Computed values

V2Se5 [Pbam, No. 55] was studied in DFT-PBE (remark: doubtful: it includes the strain energy of another functional's geometry), where its energy relative to the I4/mmm structure equals -113.4 meV/atom.
fluorite-type SiO2 [Fm-3m] was studied in DFT-PBE, where its energy relative to the I4/mmm structure equals 1208 meV/atom.